r2SCAN+rVV10 run on LaYSe3 [Pnma], no spin finished: average volume per atom = 26.1 Å³ per atom